DFT results

The reaction Hf-O + NH3 → Hf-NH2 + H-O of one molecule with one Hf-O bond in amorphous HfO2 (at one 1.92 Å bond picked for a low transition state and for a low product, with the attacked Hf bonded to 7 O, and the leaving O to 2 Hf at an angle of 113° to the bond, before the molecule comes) was studied in r2SCAN+rVV10 (remark: a learned potential made the glass), where its Bader charge of the attacked Hf equals 2.59 e and its Bader charge of the leaving O equals -1.23 e.